Computed values

Calculations on Eu2Ir3PtSi4 (space group P-4m2, tetragonal) with DFT (PBE) yield a magnetic moment per atom of 0.0 Bohr magnetons per atom.
With r2SCAN meta-GGA, we obtain for LiGd4RhSi4 (space group P2_1/m, monoclinic) a magnetic moment per atom of 0.0 Bohr magnetons per atom.
With r2SCANh, we obtain for LiAuCl2 (space group P4_2/mbc, tetragonal) a magnetic moment per atom of 0.0 Bohr magnetons per atom.
Calculations on Na2PdS2 (space group Cmc2_1, orthorhombic) with r2SCAN+rVV10 yield a magnetic moment per atom of 0.0 Bohr magnetons per atom.
Calculations on LaNiAl2 (space group Pmma, orthorhombic) with r2SCAN meta-GGA yield a magnetic moment per atom of 0.0 Bohr magnetons per atom.
Calculations on CsCl-type TlF with HSE06 hybrid DFT yield a magnetic moment per atom of 0.0 Bohr magnetons per atom.
Calculations on Li3MnNbO5 (space group P-1, triclinic) with r2SCAN+U yield a magnetic moment per atom of 0.0 Bohr magnetons per atom.
With r2SCAN meta-GGA, we obtain for ScV2Os (space group Fm-3m, cubic) a magnetic moment per atom of 0.7 Bohr magnetons per atom.
With r2SCAN meta-GGA, we obtain for Mn3ZnGa (space group I4mm, tetragonal) (remark: the magnetic order is undecided) a magnetic moment per atom of 0.9 Bohr magnetons per atom.
With DFT (PBE), we obtain for LiMgCuSi (space group F-43m, cubic) a magnetic moment per atom of 0.0 Bohr magnetons per atom.
Calculations on Li2Ni5O7 (space group C2/m) with r2SCAN meta-GGA yield a magnetic moment per atom of 0.0 Bohr magnetons per atom.
Calculations on Nb2Se3S (space group P3m1, trigonal) with r2SCAN+D4 (remark: the magnetic order is undecided) yield a magnetic moment per atom of 0.3 Bohr magnetons per atom.